Within DFT-HSE06, LiPtPd2 (P4/mmm) (on the lattice of MgPtPd2) is found to have a Debye temperature from elastic constants of 244.5 K.